Within HSE06 hybrid DFT, In₆AlP₇ (space group R3m) is found to have a theoretical width of the largest electronic gap close to E_F of 1.662 eV and a theoretical HOMO-LUMO energy gap ΔE_HL of 1.662 eV.